## MgNiPdSn [#216]
r2SCAN results
calculated E<sub>g</sub>: 0.00 eV